Simulation summary

## Ge in Fd-3m, cleavage through a sheet of interstitial H in the (111) plane, 3.58 H per nm² or 1 per 2 primitive cells of the plane, neutral cell, cut between atomic planes 2.46 Å apart
HSE06 on r2SCAN geometries results
remark: not checked against measurements; less certain, as the guest may lift the face's reconstruction
change in relaxed work of separation per H atom (bulk-to-surface segregation energy, negative if embrittling): -2.47 eV
relaxed (W_sep − W_sep,pure)/W_sep,pure: -59.4 %
relaxed cleavage energy (sum over both faces): 0.968 J/m²

## copper (Cu) in Fm-3m, no. 225, cleavage along a (111) plane decorated with H interstitials, 9.04 H per nm² or 1 per 2 primitive cells of the plane, neutral cell, cut between atomic planes 2.06 Å apart
RPBE on rescaled r2SCAN geometries results
change in relaxed work of separation per H atom (bulk-to-surface segregation energy, negative if embrittling): -0.64 eV
relaxed (W_sep − W_sep,pure)/W_sep,pure: -39.2 %

## indium phosphide (InP) in F-43m, no. 216, cleavage along a (110) plane decorated with H interstitials, 4.05 H per nm² or 1 per primitive cell of the plane, neutral cell, cut between atomic planes 2.09 Å apart, with In and P outermost on both sides
PBEsol on rescaled r2SCAN geometries results
remark: not checked against measurements; may be of another magnetic state
change in relaxed work of separation per H atom (bulk-to-surface segregation energy, negative if embrittling): -1.00 eV
relaxed (W_sep − W_sep,pure)/W_sep,pure: -47.6 %
relaxed cleavage energy (sum over both faces): 0.725 J/m²

## cobalt (Co) in P63/mmc, no. 194, cleavage along a (0001) plane decorated with H interstitials, 6.37 H per nm² or 1 per 3 primitive cells of the plane, neutral cell, cut between atomic planes 1.98 Å apart
r2SCAN+rVV10 on rescaled PBEsol geometries results
change in relaxed work of separation per H atom (bulk-to-surface segregation energy, negative if embrittling): -0.72 eV
relaxed (W_sep − W_sep,pure)/W_sep,pure: -14.3 %

## silicon nitride (Si3N4) in P63/m, no. 176, cleavage along a (10-10) plane decorated with H interstitials, β-Si3N4-type structure, 9.06 H per nm² or 2 per primitive cell of the plane, neutral cell, cut between atomic planes 1.24 Å apart, with Si outermost on both sides
PBEsol on rescaled r2SCAN geometries results
remark: not checked against measurements; may be of another magnetic state; may depend on the slab's thickness
change in relaxed work of separation per H atom (bulk-to-surface segregation energy, negative if embrittling): -2.58 eV
relaxed (W_sep − W_sep,pure)/W_sep,pure: -80.9 %
relaxed cleavage energy (sum over both faces): 0.877 J/m²